r²SCAN run on Na2ThF6 (P321), (10-10) surface, 20.7 Å film finished: γ_surf = 0.32 J m-2
r²SCAN run on Zr3Ti3Sn2 (Pm, no. 6) finished: mean bond length at the Ti site for 12-fold coordination = 3.060 angstrom, mean bond length at the Zr site for 12-fold coordination = 3.087 angstrom
r2SCAN+SOC run on Ga3AlPAs3 (Pmm2), Si substituting for Al, 1 in 4 finished: ΔE_sub = 2.28 eV
r2SCAN+D4 run on InBi3Te4 (I4/mmm, no. 139) finished: electronic DOS in a window of about ±0.2 eV centered on the Fermi energy = 0.494 states/eV per atom
HSE06 run on Y2ScN3 (Cmc21, no. 36), neutral copper at an interstitial site (Cu_i), pure-element reservoirs, 36-atom supercell (remark: doubtful: it includes the strain energy of another functional's geometry) finished: defect formation enthalpy ΔH_f = 3.03 eV
PBEsol run on La4In2O(100) (I4/mmm, no. 139), 9.8 Å thin film finished: electronic DOS in a window of about ±0.2 eV centered on the Fermi energy = 0.979 states/eV per atom
HSE06 run on BaSiF6 (R-3m, no. 166) finished: calculated lowest direct bandgap = 10.04 eV
BEEF-vdW run on FrScSe2 (P63/mmc), Ra substituting for Fr, 1 in 8 finished: calculated maximum bandgap in the neighbourhood of the Fermi energy = 1.403 eV, calculated HOMO-LUMO energy gap ΔE_HL = 0.000 eV
PBEsol run on AuAg4In7 (Amm2, no. 38), neutral gold self-interstitial (Au_i), pure-element reservoirs, 24-atom supercell finished: defect formation enthalpy ΔH_f = -0.22 eV
optB86b-vdW run on MgHfNiZn (F-43m), In substituting for Mg, 1 in 8 finished: electronic DOS in a window of about ±0.4 eV centered on the Fermi energy = 0.491 states/eV per atom
HSE06 run on HgAl2SeTe3 (P1), neutral Te vacancy (site 1 of 3), 35-atom cell, from the pure elements finished: defect formation enthalpy ΔH_f = 2.16 eV
HSEsol run on Ru2IrSi3(110) (P4/mmm, no. 123), 10.4 Å thin film finished: electronic DOS in a window of about ±0.2 eV centered on the Fermi energy = 0.217 states/eV per atom